Calculated properties

(1̄11)-oriented monoclinic HfO₂ with a hydroxylated surface holding 2.3 terminal OH, 2.3 bridged OH and 2.3 H₂O per square nanometre, surface Hf atom (bonded to 6 O, and to O of the adsorbate; 1.9 Å below the adsorbate-free surface's top heavy atom) beside the adsorbed product of the step O-H* + AlMe2(OiPr) → O-AlMe(OiPr)* + CH4, adsorbed at an areal density of 0.76/nm²; HSE06 ΔSCF on r2SCAN+rVV10 geometries (remark: its lab check passed, but had no case like this; its calibration, in a metal, may not carry over; the product may have lower forms; less sure for a transition metal in a compound); core-level Hf 4f7/2 binding energy (from the vacuum level of the adsorbate-free surface, calibrated to one measured line): 21.13 eV
(001)-oriented monoclinic ZrO₂ after surface hydroxylation (7.5 × 10¹⁴ OH/cm² in bridging sites), Hf atom (in C6H17HfN2O; bonded to 2 N and O, and to 3 O of the surface) of the adsorbed product of the step O-Hf(NEtMe)3* + H2O → O-Hf(NEtMe)2(OH)* + HNEtMe (earlier: Hf(NEtMe)4 binds at O-H and loses NEtMe as HNEtMe), adsorbed at an areal density of 0.93/nm²; r2SCAN ΔSCF on r2SCAN+rVV10 geometries (remark: its lab check passed, but had no case like this; its calibration, in a metal, may not carry over; the product may have lower forms; less sure for a transition metal in a compound); core-level Hf 4f7/2 binding energy (from the vacuum level of the adsorbate-free surface, calibrated to one measured line): 20.69 eV